DFT results

a parallel bilayer of H-WTe2 sliding from AbA BcB to AbA CaC stacking, sites lettered from the bottom, anions in capitals; optB86b-vdW (remark: not checked against measurements; sensitive to the choice of valence shells); layer-layer binding energy 24.51 meV/Å^2; energy barrier to lateral sliding of the layers 21.11 meV per unit cell; areal sliding energy barrier 1.960 meV/Å^2; maximum shear stress along the interlayer sliding path 488 MPa
van der Waals stack of 5 WS2 sheets in the order AbA, BcB, AbA, CaC, AbA, stacking listed bottom to top, anions in uppercase; rev-vdW-DF2 (remark: not checked against measurements; this method probably binds layers somewhat too strongly); layer-layer binding energy per vdW interface 22.54 meV/Å^2
PtS2 monolayer on a polar single-layer CuGaP2Se6 substrate, √3×√3/1×1 supercell, twist angle 30°, polar layer strained to match, its polarization pointing toward PtS2, which is on its Cu side; optB86b-vdW (remark: not checked against measurements; the polarity is only the starting one, as the polar layer doesn't keep both; sensitive to the choice of valence shells); layer-layer binding energy 23.89 meV/Å^2; van der Waals gap (distance between facing atomic planes) 2.960 angstrom
a parallel bilayer of MgCl2 on HfS2 sliding from AbC AbC to AbC BcA stacking, sites lettered from the bottom, anions in capitals, strained to a common lattice; rev-vdW-DF2 (remark: not checked against measurements; this method probably binds layers somewhat too strongly); interlayer binding energy, AbC AbC stacking 14.73 meV/Å^2; interlayer slip barrier from AbC AbC stacking 15.25 meV per unit cell; sliding energy barrier per unit area, starting from AbC AbC stacking 1.341 meV/Å^2; sliding barrier out of AbC BcA stacking 6.29 meV per unit cell